DFT results

compound  system  functional  remark  effective piezoelectric coefficient d33,f of a clamped film along the film normal [pm/V]
polar Pca2₁ Hf0.5Zr0.5O2 containing Mg on 6.25% of cation sites together with compensating O-site vacancies on 3.12% of O sites  (111) film at -2% biaxial strain, one quasi-random Hf15Zr15Mg2O62 cell, single domain, axis 1 the long one and 3 along the polarization as counted from fluorite  DFT-LDA  not checked against measurements  -2.94
polar Pca2₁ HfO2 containing Y on 12.5% of cation sites together with compensating O-site vacancies on 3.12% of O sites  (001) film at -2% biaxial strain, one quasi-random Hf28Y4O62 cell, single domain, axis 1 the long one and 3 along the polarization as counted from fluorite  r2SCAN+rVV10  not checked against measurements  -0.79